Y2BiO2 (space group I4/mmm), ε_biax = +1.5% in the (001) plane
functional: LDA
remark: doubtful
density of states within about 0.2 eV of the Fermi level: 0.124 states/eV per atom

Ni3Pt (space group Fm-3m)
functional: revPBE
density of states within about 0.2 eV of the Fermi level: 1.633 states/eV per atom
mean Fermi velocity: 2.321 10⁵ m/s
spin polarisation near the Fermi level: -57.21 %
largest spin moment on one atom: 0.649 μB

Ru2Rh (space group Cmcm), -1% biaxial strain in the (100) plane
functional: PBE
density of states within about 0.2 eV of the Fermi level: 0.815 states/eV per atom

Ni6BSi2 (space group P-62m), ε_biax = +0.5% in the (0001) plane
functional: PBE+D2
density of states within about 0.2 eV of the Fermi level: 0.463 states/eV per atom

Ni3Pd (space group P-6m2)
functional: PBE
density of states within about 0.2 eV of the Fermi level: 2.129 states/eV per atom
mean Fermi velocity: 1.868 10⁵ m/s
spin polarisation near the Fermi level: -81.71 %
largest spin moment on one atom: 0.733 μB
Drude plasma energy (mean over directions): 5.851 eV
Drude plasma energy (in the basal plane): 5.944 eV

D03-ordered triiron aluminide, at 12 gigapascals
functional: PBEsol
remark: doubtful
density of states within about 0.2 eV of the Fermi level: 0.848 states/eV per atom
spin polarisation near the Fermi level: -21.64 %

TaGe (space group I-4m2), on the lattice of GaGe
functional: PBE+SOC
density of states within about 0.2 eV of the Fermi level: 0.703 states/eV per atom

NaCl-type molybdenum mononitride
functional: BLYP
density of states within about 0.2 eV of the Fermi level: 0.980 states/eV per atom
mean Fermi velocity: 5.219 10⁵ m/s
energy relative to the P63mc structure: 392.8 meV/atom

Fe5Co2MnNi2 (space group P4/mmm), -2% uniaxial strain along [100]
functional: PBEsol
density of states within about 0.2 eV of the Fermi level: 1.236 states/eV per atom
spin polarisation near the Fermi level: -42.53 %
largest spin moment on one atom: 2.672 μB
energy relative to the unstrained cell: 0.398 meV/atom
uniaxial stress, positive in tension: -0.332 GPa

MoVC (space group P3m1), fixed TaVC cell
functional: vdW-DF-C09
density of states within about 0.2 eV of the Fermi level: 0.534 states/eV per atom
mean Fermi velocity: 4.320 10⁵ m/s

Ta2Mo3Co3 (space group Amm2), at 9 GPa
functional: r²SCAN
density of states within about 0.2 eV of the Fermi level: 1.129 states/eV per atom

ZrTiN2 (space group R-3m)
functional: WC
density of states within about 0.2 eV of the Fermi level: 0.402 states/eV per atom

AgGaSeTe (space group P4mm)
functional: LDA
density of states within about 0.2 eV of the Fermi level: 0.551 states/eV per atom
mean Fermi velocity: 5.605 10⁵ m/s

GeSSe (space group P3m1)
functional: rev-vdW-DF2
density of states within about 0.2 eV of the Fermi level: 0.230 states/eV per atom

ScSbSe2Te (space group R3m), +0.8% biaxial strain in the (0001) plane
functional: LDA
remark: doubtful
density of states within about 0.2 eV of the Fermi level: 0.115 states/eV per atom

WHfO4 (space group Cmmm), ε_biax = -1.2% in the (001) plane
functional: LDA
density of states within about 0.2 eV of the Fermi level: 0.761 states/eV per atom